Crystal; System; Theory; Remark; Minimum bond length from adsorbed-species carbon to surface rhodium [Å]; Minimum bond length from adsorbed-species iodine to surface rhodium [Å]; Longest carbon-hydrogen bond length in the adsorbate [Å]; Intra-adsorbate C–C bond length [Å]; C–I bond distance in the adsorbate [Å]
CH2CH2I adsorbed on the Rh(111) surface with 1.9 preadsorbed Cp ligands per nm²; 1.57 nm² of surface per periodic cell; rev-vdW-DF2; an adsorbed state may be short-lived; 2.10; 2.60; 1.11; 1.50; 2.24